First-principles data

Task: estimate the DFT-r2SCAN result for KBa<sub>2</sub>CoN<sub>3</sub> (P2<sub>1</sub>/m).
Answer: crystal density 4.47 g cm⁻³, cohesive energy 3.86 eV atom⁻¹ and DOS(E<sub>F</sub>) 0.178 per eV per atom

Task: estimate the DFT-r2SCAN result for Li3Ca3Nd3Mg17Zn3 (R3m).
Answer: crystal density 2.81 g cm⁻³, energy above the lowest-energy combination of other phases 47 meV atom⁻¹ and DOS(E<sub>F</sub>) 0.54 per eV per atom

Task: estimate the DFT-r2SCAN result for Ba<sub>2</sub>CaRuO<sub>6</sub> (Fm-3m).
Answer: crystal density 5.85 g cm⁻³, energy above the lowest-energy combination of other phases -15 meV atom⁻¹, cohesive energy 5.38 eV atom⁻¹ and DOS(E<sub>F</sub>) 0.60 per eV per atom

Measurements on HfAl3 (I4/mmm) find a density of 6.31 g/cm³ (X-ray).
Task: estimate the DFT-PBEsol result for L12 hafnium trialuminide (Pm-3m).
Answer: crystal density 6.47 g cm⁻³, energy above the lowest-energy combination of other phases 28 meV atom⁻¹ and DOS(E<sub>F</sub>) 0.42 per eV per atom

Task: estimate the DFT-r2SCAN result for Hf7SnO (P3m1).
Answer: crystal density 12.93 g cm⁻³, energy above the lowest-energy combination of other phases 87 meV atom⁻¹, cohesive energy 6.34 eV atom⁻¹ and DOS(E<sub>F</sub>) 0.69 per eV per atom

Task: estimate the DFT-r2SCAN result for K2Ba10Si4O18(O2) (P4/m).
Answer: crystal density 5.15 g cm⁻³ and cohesive energy 5.62 eV atom⁻¹

Task: estimate the r²SCAN+rVV10 result for LiGeSi<sub>3</sub>As<sub>4</sub> (P2/m).
Answer: crystal density 3.74 g cm⁻³, energy above the lowest-energy combination of other phases 26 meV atom⁻¹ and cohesive energy 3.79 eV atom⁻¹

Task: estimate the DFT-r2SCAN result for Li<sub>5</sub>Ba<sub>6</sub>Cu<sub>5</sub>MgGe<sub>4</sub>Si<sub>2</sub>S<sub>24</sub> (P1).
Answer: crystal density 3.58 g cm⁻³, energy above the lowest-energy combination of other phases 17 meV atom⁻¹ and cohesive energy 4.20 eV atom⁻¹

Task: estimate the rev-vdW-DF2 result for Y<sub>2</sub>CI<sub>2</sub> (P-3m1).
Answer: crystal density 5.51 g cm⁻³ and energy above the lowest-energy combination of other phases 1 meV atom⁻¹

Task: estimate the DFT-r2SCAN result for Pd<sub>3</sub>Cu<sub>19</sub>Ag<sub>2</sub>Au<sub>12</sub> (C2/m).
Answer: crystal density 13.39 g cm⁻³, energy above the lowest-energy combination of other phases 19 meV atom⁻¹, cohesive energy 3.76 eV atom⁻¹ and DOS(E<sub>F</sub>) 0.26 per eV per atom

Q: What does DFT-r2SCAN give for Ca<sub>3</sub>Cu<sub>4</sub>Zn<sub>4</sub> (I-43m)?
A: The crystal density is 5.08 g cm⁻³, the energy above the lowest-energy combination of other phases is 27 meV atom⁻¹, the cohesive energy is 2.72 eV atom⁻¹ and the DOS(E<sub>F</sub>) is 0.37 per eV per atom.

Q: What does DFT-r2SCAN give for Co2ZrIn (Fm-3m)?
A: The crystal density is 8.61 g cm⁻³, the energy above the lowest-energy combination of other phases is -34 meV atom⁻¹, the cohesive energy is 4.69 eV atom⁻¹ and the DOS(E<sub>F</sub>) is 0.28 per eV per atom.

Q: What does DFT-r2SCAN give for Ni<sub>2</sub>PtCu<sub>2</sub>Al<sub>5</sub> (P3m1)?
A: The crystal density is 6.76 g cm⁻³, the energy above the lowest-energy combination of other phases is 94 meV atom⁻¹, the cohesive energy is 4.62 eV atom⁻¹ and the DOS(E<sub>F</sub>) is 0.29 per eV per atom.

Experiment gives CdAl2S4 (Fd-3m) a density of 3.65 g/cm³ (spinel, high-pressure phase, made at 4.5 GPa and 400 C, X-ray density).
Task: estimate the DFT-r2SCAN result for spinel cadmium aluminum sulfide (Fd-3m).
Answer: crystal density 3.58 g cm⁻³, energy above the lowest-energy combination of other phases 23 meV atom⁻¹ and cohesive energy 4.01 eV atom⁻¹

Task: estimate the r²SCAN+D4 result for NbTe<sub>2</sub>Br<sub>2</sub> (C2/m).
Answer: crystal density 5.64 g cm⁻³

Task: estimate the r²SCAN+rVV10 result for BiSiTe<sub>3</sub> (R-3).
Answer: crystal density 6.12 g cm⁻³, energy above the lowest-energy combination of other phases -39 meV atom⁻¹ and cohesive energy 3.20 eV atom⁻¹

Q: What does DFT-r2SCAN give for MgCdZnAs<sub>2</sub> (P3m1)?
A: The crystal density is 5.55 g cm⁻³, the energy above the lowest-energy combination of other phases is 53 meV atom⁻¹ and the cohesive energy is 2.36 eV atom⁻¹.

Q: What does DFT-r2SCAN give for Ir<sub>3</sub>Pd<sub>13</sub>Sb<sub>16</sub> (P2/m)?
A: The crystal density is 9.93 g cm⁻³, the energy above the lowest-energy combination of other phases is 41 meV atom⁻¹ and the DOS(E<sub>F</sub>) is 0.43 per eV per atom.

Q: What does r²SCAN+U+rVV10 give for NiMo2O7 (P-3)?
A: The crystal density is 4.83 g cm⁻³ and the energy above the lowest-energy combination of other phases is 74 meV atom⁻¹.

Q: What does DFT-HSE06 give for Li<sub>2</sub>CuP (P6<sub>3</sub>/mmc)?
A: The crystal density is 3.32 g cm⁻³ and the energy above the lowest-energy combination of other phases is -68 meV atom⁻¹.

Task: estimate the DFT-r2SCAN result for Nb<sub>10</sub>O<sub>23</sub> (P-1).
Answer: crystal density 4.72 g cm⁻³, energy above the lowest-energy combination of other phases 12 meV atom⁻¹, cohesive energy 6.78 eV atom⁻¹ and DOS(E<sub>F</sub>) 0.15 per eV per atom

Task: estimate the DFT-r2SCAN result for TcN2 (Pa-3).
Answer: crystal density 7.05 g cm⁻³, cohesive energy 4.92 eV atom⁻¹ and DOS(E<sub>F</sub>) 0.244 per eV per atom

As measured, Ag2CdSnSe4 (orthorhombic, Cmc21) has a density of 5.821 g/cm³ (calculated from X-ray lattice parameters).
Task: estimate the r²SCAN+rVV10 result for Ag<sub>2</sub>CdSnSe<sub>4</sub> (Pc).
Answer: crystal density 5.74 g cm⁻³, energy above the lowest-energy combination of other phases 8 meV atom⁻¹ and cohesive energy 3.13 eV atom⁻¹

Task: estimate the r²SCAN+U result for ilmenite-type manganese metastannate.
Answer: crystal density 6.08 g cm⁻³ and energy above the lowest-energy combination of other phases 1 meV atom⁻¹